Compound & Symmetry & Functional & g(E$_F$) [per eV per atom] \\
\hline
Ag3(PO4)2 & P-1 & DFT-r2SCAN & 0.092 \\